DFT results

Calculations on Ti2VC3 [Immm] ((100)-plane biaxial strain: +0.5%) with GFN1-xTB (tight binding) yield an E(ε) − E(0) of 0.605 meV per atom and a mean in-plane normal stress in the tension-positive convention of 2.259 GPa.
Calculations on CsCl-type cesium bromide [Pm-3m] with PBEsol yield a cell volume per atom of 38.3 Å³ per atom.
Calculations on FeSb [Cmcm] (-1.6% biaxial strain in the (001) plane) with LDA yield a density of electronic states g(E) within roughly 0.4 eV on either side of the Fermi level of 0.844 states/eV per atom and a highest spin magnetic moment among all atomic sites of 1.650 μB.
Calculations on CrMn3O8 [C2/m] (+1.6% uniaxial strain along [001]) with PBE yield a cell volume per atom of 9.5 Å³ per atom.